Computed values

| Formula | System | Functional | Remark | Result |
|---|---|---|---|---|
| wurtzite GaN with Lu on 16.7% of the cation sites | stress-free, one quasi-random Ga40Lu8N48 cell | LDA | not checked against measurements | electromechanical coupling kt² 4.9 % |
| α-Al$_2$O$_3$(0001)-supported Ni_3 cluster (bare support) | prior to any reaction with the substrate | rev-vdW-DF2 | the same calculation in r2SCAN+rVV10 missed its lab check; the heaped form may be barely stable, or a saddle; the flat form isn't level | energy of the heaped or upright form less the flat-lying form 0.52 eV |
| O vacancy with added H near the interface of Al2O3 on GaN(0001) | GaN(0001)/a-Al$_2$O$_3$, Ga face, interface 1, distance 0.8 Å into a-Al$_2$O$_3$ | TASK | one site in one model; shallow levels aren't counted; the passivant doesn't stay bonded at the defect; includes a wider rearrangement of the stack; its depth differs with its charge | stable charge with the Fermi level at the VBM of GaN 3 e; stable charge with the Fermi level at the CBM of GaN 1 e |
| the reaction CH3C(C)CC(CH3)CHO* → CH3C(C)CC(CH3)CO* + H* on Ru(10-11) | - | optB88-vdW//rev-vdW-DF2 | not checked against measurements | reaction energy (each species adsorbed separately) -0.48 eV |
| (101) facet of SiO$_2$ in the α-cristobalite phase capped with 4.9 F per nm² | C atom (bonded to 3 H and N; one of 2 alike) of intact adsorbed HNMe2, surface coverage 0.61 nm⁻² | r²SCAN ΔSCF on r²SCAN+rVV10 geometries | not checked against measurements | core-level C 1s binding-energy shift (relative to C bonded to 3 H and N in gaseous HNMe2) 0.94 eV; initial-state part of the C 1s shift (relative to C bonded to 3 H and N in gaseous HNMe2) 1.72 eV; final-state (screening) part of the C 1s shift (relative to C bonded to 3 H and N in gaseous HNMe2) -0.78 eV |
| reaction WF$_6$(gas) + 10 SiH$_3$Cl(gas) ⟶ WSi$_2$(solid) + 5 SiCl$_2$(gas) + 3 SiF$_2$(gas) + 15 H$_2$(gas) | - | RPBE//rev-vdW-DF2 | this method missed its lab check, putting depositions too far uphill | electronic reaction energy 5.31 eV; reaction free energy with each gas at 1 bar (200 °C) -2.74 eV; reaction free energy with each gas at 1 bar (300 °C) -4.24 eV; reaction free energy with each gas at 1 bar (400 °C) -5.74 eV |
| Sn on Ga's site with added H near the interface of amorphous SiO2 on amorphous InGaZnO4 (model 2) | 3.9 Å into the amorphous InGaZnO4 from interface 1 | r2SCAN | one site in one model; not checked against measurements | passivation reaction energy (negative if exothermic) exchanging atoms with H2 molecules (Fermi level at mid-gap of amorphous InGaZnO4) -1.32 eV |
| pre-reactive complex for gas-phase ligand exchange between CuCl and SiH$_2$Cl$_2$ to form CuH and SiHCl$_3$ | S = 0 | ωB97X-D3(BJ) | - | Cu-Cl distance (bond that the reaction breaks) 2.08 Å; Cu-Cl Mayer bond order (bond that the reaction breaks) 0.96; Si-H distance (bond that the reaction breaks) 1.47 Å; Si-H Mayer bond order (bond that the reaction breaks) 0.95; Cu-H distance (bond that the reaction forms) 3.01 Å; Cu-H Mayer bond order (bond that the reaction forms) 0.00 |
| clean rutile GeO$_2$(110) surface | surface Ge atom (bonded to 5 O; 1.5 Å below the surface's top heavy atom; one of 6 alike) | r²SCAN on r²SCAN+rVV10 geometries | - | Bader charge of Ge (ground state) 2.48 e |
| Ir-for-Ru substitution in amorphous Ru$_{46}$W$_{28}$N$_{26}$ | mean across local environments, one per site | RPBE on r²SCAN geometries | not checked against measurements; a learned potential made the glass; only 2 sites gave a value; sites were chosen for an easy hop of the host's atom | binding energy to a neighbouring Ru vacancy (positive if they attract) 0.01 eV |
| electron ionization of gaseous RhCl(CO)$_3$ with neutral loss of RhCl(CO)$_2$ to leave CO⁺ and 2 free electrons | - | ωB97M-V//ωB97X-D3(BJ) | not checked against measurements | thermochemical threshold energy at 0 K 15.50 eV |
| substitutional nitrogen impurity (N_O) in an amorphous oxide of In and Zn in the atomic ratio 1:3 | per-site values, averaged | HSE06 | a learned potential made the glass; not checked against measurements, and a related check on crystals missed; a single hole may be bound too weakly | transition level below conduction band (+1/0) 0.54 eV; transition level below conduction band (0/-1) 0.72 eV; transition level above valence band (+1/0) 1.52 eV; transition level above valence band (0/-1) 1.34 eV |